Calculated properties

PBEsol run on ordered BaSi0.25Ge1.75 (space group R3) finished: formation energy from the elements = -0.51 eV per atom
MEAM (force field) run on FeCoNi (space group P4/mmm), (110) surface, 3.5 Å film finished: γ_surf = 2.01 J/m^2
r2SCAN+D3(BJ) run on MoSSe (space group Pmmn), 2D sheet, N = 4 layers finished: ionisation energy = 5.31 eV
r2SCAN+SOC run on Ti2Ga (space group Cmcm) finished: DOS within ~0.2 eV of E_F = 0.859 states/eV per atom